Crystal  Space group  System  Method  Average volume per atom [Å3/atom]
monoclinic As1 Bi3 Nb2 Ta2  C2  (001) in-plane biaxial strain of -2%  DFT (LDA)  20.1